First-principles data

DFT-HSE06 run on defect complex of an oxygen vacancy and an added nitrogen atom near the a-Al2O3/a-InGa3Zn2O8 heterointerface, 0.7 Å into the amorphous Al2O3 from interface 1 (remark: one site in one model; a metastable level; a lower electronic state wasn't relaxed; includes a wider rearrangement of the stack; an unsure charge correction; its depth differs with its charge; this method missed its lab check) finished: +4/+3 trap level above the valence band edge of amorphous InGa3Zn2O8 = 2.60 eV
TASK run on interstitial O near the interface of amorphous HfO2 on amorphous InGa3Zn2O8, 0.7 Å into the amorphous HfO2 from interface 1, bonded to 1 O at charge +2, bonded to 2 Hf + 2 Zn at charge -2 (remark: one site in one model; the glass itself may hold the carrier; includes a wider rearrangement of the stack; not converged with the cell's size; the same calculation in HSE06 missed its lab check) finished: 0/-2 trap level above the valence band edge of amorphous InGa3Zn2O8 = 0.97 eV